DFT results

the Ti$_3$Pt/SiGe (110) interface was studied in r²SCAN with HSE06 band edges (remark: this method failed its lab check), where its electron barrier equals 0.47 eV and its hole barrier equals 0.56 eV.

Co in place of W at the interface of WSi2(110) on Si(001) (1.12×10¹⁴ per cm²) was studied in DFT-r2SCAN (remark: another sort of site lies lower; an idealized interface; this method failed its lab check), where its electron barrier equals 0.61 eV and its hole barrier equals 0.17 eV.